Calculated properties

crystal, space group, case, functional, surface energy γ [J/m^2]
Ni2GeSi, Pmn21, "(100) surface, 5.0 Å film", PET-OMat-S (machine-learned potential), 1.5